Calculated properties

HSE06 hybrid DFT run on near-interface O vacancy complexed with 2 H atoms at HfO2/Si(001), 6.5 Å into the amorphous HfO2 from interface 1, the upper (001) face of silicon against HfO2 (remark: one site in one model; not checked against measurements) finished: binding energy against dissociation into 2 free H atoms (positive = bound), with charge 0 conserved = 5.77 eV, E_b relative to 2 isolated H atoms (E_b > 0 if bound), E_F at the conduction band minimum of Si = 5.53 eV